Compound  Space group  System  Theory  Remark  Electron band mass [m_e]
Cd4SSe2Te  I-42m  -  PBEsol  -  0.07
NaClF  I4/mmm  -0.8% biaxial strain in the (110) plane  PBEsol+D3(BJ)  -  0.97
ytterbium oxychloride  No. 166  -3% uniaxial deformation along [11-20]  HSE06+D3  -  1.15
NaSc2SbO6  No. 146  -  PBEsol  -  0.64
CoMn2TiO6  No. 146  -  HSE06  doubtful  2.87
ordered SrHf0.5Ti0.5O3  No. 87  shear strain of +3% between the [001] and [110] directions  PBEsol  doubtful  0.76
Ca4Bi4O8IBr3  Cm  -  r2SCAN  doubtful: the k-points may have missed a band edge, or a crossing of bands  0.65
wurtzite beryllium oxide  No. 186  -1.2% uniaxial deformation along [1-100]  MS1  -  0.59
ordered Mg0.2Cd0.8S0.6Te0.1Se0.3  No. 6  at 6 gigapascals  PBEsol  -  0.13
BiNS2F6  No. 65  shear strain of +0.75% between the [100] and [010] directions  r2SCAN+D3(BJ)  doubtful  1.98
selenium dioxide  No. 15  -  revTPSS  -  0.67
KAg3ZrSe2S2  No. 35  (001) biaxial strain, ε = +2%  HSE06  -  0.33
LiLa2NbO6  No. 14  +1% [001] uniaxial strain, lateral dimensions fixed  PBEsol  -  2.08
CrBrI2  No. 63  -  optPBE-vdW  not the ground state  0.80
C9H8BrNS  No. 2  at 0.5 gigapascals  TASK  doubtful: the cells may differ in a second way, such as a distortion that only some of them made, so their differences needn't come from the stated change  2.29
NaO2Cl  Cmcm  -  r2SCAN  -  0.99